{"compound": "K₅Hg₃Sn₂Bi", "space_group": "Cmc2₁, No. 36", "method": "HSE06 with spin-orbit coupling", "computed band gap [eV]": 0.30}
{"compound": "LiAuTe(110) surface", "space_group": "F4̄3m, No. 216", "method": "r2SCAN+rVV10", "surface energy [J/m²]": 0.51}
{"compound": "CoBe₂H₅", "space_group": "I4, No. 79", "method": "HSE06", "computed band gap [eV]": 0.27}
{"compound": "Y₂Rh₃AuHg₂", "space_group": "P4̄m2, No. 115", "method": "r2SCAN+rVV10", "shear modulus [GPa]": 46, "Young's modulus [GPa]": 124}
{"compound": "GeTeS", "space_group": "P2₁/c, No. 14", "method": "r2SCAN+rVV10", "energy of formation [eV per atom]": -0.20}
{"compound": "FeNi", "space_group": "R3̄m, No. 166", "method": "r²SCAN", "bulk modulus [GPa]": 189}
{"compound": "FeTe₂", "space_group": "Pa3̄, No. 205", "method": "r²SCAN", "bulk modulus [GPa]": 36}
{"compound": "Mn4ZnGa3", "space_group": "P4/mmm", "method": "r²SCAN", "largest atomic moment [μB]": 3.51, "magnetisation [T]": 0.00, "size of the spin polarisation at Fermi level [%]": 0.00, "lead of parallel spins over the best other order [meV per magnetic atom]": -41}
{"compound": "NiGe₃", "space_group": "P2₁, No. 4", "method": "r²SCAN", "net moment [μB per atom]": 0.00}
{"compound": "Ti₂Fe₃IrSi₂", "space_group": "Pn3̄m, No. 224", "method": "r²SCAN", "net moment [μB per atom]": 0.00}
{"compound": "Bi₃ZrIr₄O₁₄(202̄5) surface", "space_group": "R3̄m, No. 166", "method": "r²SCAN", "surface energy [J/m²]": 1.35}
{"compound": "Ca₂ZrS₄(001) surface", "space_group": "Pbam, No. 55", "method": "r2SCAN+rVV10", "surface energy [J/m²]": 0.82}
{"compound": "ordered Sc₀.₅Ga₀.₅N", "space_group": "Pmn2₁, No. 31", "method": "r²SCAN", "computed least direct gap [eV]": 0.50}
{"compound": "wurtzite CdO", "space_group": "P6₃mc, No. 186", "measured": "CdO (Fm-3m): bulk modulus = 140 GPa", "method": "r²SCAN", "bulk modulus [GPa]": 101}
{"compound": "Ag₂CdSnTe₄", "space_group": "P4̄2m, No. 111", "method": "r²SCAN", "volume [Å³ per atom]": 34.0}
{"compound": "PAt₃O₄", "space_group": "P4/nmm, No. 129", "method": "r2SCAN+rVV10", "energy of formation [eV per atom]": -1.06}
{"compound": "RbNdTa₂O₆", "space_group": "P4/mmm, No. 123", "method": "r²SCAN", "remark": "4f moments left out", "net moment [μB per atom]": 0.00}
{"compound": "Si₂O₃NH", "space_group": "R3m, No. 160", "system": "start: r²SCAN", "method": "G0W0@r2SCAN", "least direct gap by G0W0 from r2SCAN [eV]": 8.63, "excess of the least direct gap over the band gap by G0W0 from r2SCAN [eV]": 0.25}
{"compound": "InCr₂BS₆", "space_group": "P2₁/c, No. 14", "method": "r2SCAN+rVV10", "largest atomic moment [μB]": 2.60, "magnetisation [T]": 0.00, "lead of parallel spins over the best other order [meV per magnetic atom]": -11}
{"compound": "Na₂Bi₃Sc₂TiOs₃O₁₈", "space_group": "P3, No. 143", "method": "HSE06", "volume [Å³ per atom]": 12.6}
{"compound": "VPt₂Sb₃", "space_group": "R3̄, No. 148", "method": "r2SCAN+rVV10", "remark": "the magnetic order is undecided", "net moment [μB per atom]": 0.53}
{"compound": "Z-phase CrTaN", "space_group": "P4/nmm, No. 129", "method": "r²SCAN", "bulk modulus [GPa]": 268}
{"compound": "ordered In₀.₄Al₀.₆N", "space_group": "P6₃/mmc, No. 194", "method": "r²SCAN", "density [g/cm³]": 4.33, "energy above competing phases [meV/atom]": 290, "cohesive energy [eV/atom]": 4.68}
{"compound": "MnGa", "space_group": "P2₁, No. 4", "method": "r²SCAN", "shear modulus [GPa]": 28, "Young's modulus [GPa]": 75}